Calculated properties

Formula & Symmetry & System & Method & Remark & Maximum zone-center phonon frequency (no LO-TO splitting) [cm^-1] \\
\hline
GaAl$_{5}$PAs$_{5}$ & P3m1 & +2.4% biaxial strain in the (0001) plane, other dimensions held & PBEsol & without LO-TO splitting & 417 \\